Calculated properties

O interstitial near the a-Al$_2$O$_3$/β-Ga$_2$O$_3$($\bar{2}$01) interface, 3.3 Å deep in a-Al$_2$O$_3$ from interface 1, 3 Al bonded in charge state +2, 3 Al + 1 Ga bonded in charge state -2 / HSE06 (remark: one site in one model; shallow levels aren't counted; probably a metastable form; the defect moves or rebonds away from this site; its depth differs with its charge) / stable charge with the Fermi level at the VBM of β-Ga2O3 2 e / stable charge with the Fermi level at the CBM of β-Ga2O3 -2 e